Simulation summary

Task: estimate the PBEsol result for the (001) surface of CoPdGe2 [P21] (9.7 Å film).
Answer: surface energy γ 0.87 J m-2

Q: What does PBE give for the (010) surface of FeCoNi [Imm2] (5.3 Å film)?
A: The net magnetization is 1.77 Bohr magnetons per atom.

Task: estimate the LDA result for a Ru(001) slab [Fm-3m] (slab thickness = 3.8 Å) (remark: doubtful: it includes the strain energy of another functional's geometry).
Answer: surface energy γ 3.43 J m-2

Task: estimate the PBEsol result for Ni2Cu3 [C2/m].
Answer: a 8.261 Å, b-axis lattice constant 2.485 Å, length of lattice vector c 6.094 Å, ρ_calc 9.395 g/cm³, avg. NN distance rNN 2.455 Å and β (conventional cell) 119.5 deg

Task: estimate the PBE result for CoMnLi₂As₂ [P-4m2] (remark: doubtful).
Answer: electronic DOS in a window of about ±0.2 eV centered on the Fermi energy 0.610 states/eV per atom, spin polarisation of the electronic states near the Fermi level -7.88 % and max. atomic spin moment ms 2.417 μ_B

Q: What does HSE06 give for Ca₃GeS [Pnma]?
A: The calculated maximum bandgap in the neighbourhood of the Fermi energy is 1.134 eV and the calculated gap between the highest occupied and lowest unoccupied levels is 1.134 eV.

Task: estimate the PBE result for Ga₄Sr [I4/mmm].
Answer: electronic DOS in a window of about ±0.4 eV centered on the Fermi energy 0.262 states/eV per atom

Q: What does PBEsol give for a neutral Ru-on-Bi antisite in BiRuO3 [R3c] (30-atom cell, from the pure elements)?
A: The defect formation enthalpy ΔHf is 2.12 eV.

Q: What does PBE give for CoFeBaAs₂ [I-4m2]?
A: The a is 3.922 Å and the length of lattice vector c is 12.90 Å.

Task: estimate the HSE06@PBE result for an AlGaInAs₃(010) slab [Imm2] (slab thickness = 8.3 Å).
Answer: calculated smallest valence-to-conduction band gap at the same k-point 1.716 eV

Q: What does r²SCAN give for TaCu₃Te₃Se [R3m] (remark: doubtful: it includes the strain energy of another functional's geometry)?
A: The enthalpy of formation is -0.40 eV atom⁻¹.

Task: estimate the r2SCAN+rVV10 result for MoZrS₄ [P-6m2].
Answer: electronic DOS in a window of about ±0.4 eV centered on the Fermi energy 0.154 states/eV per atom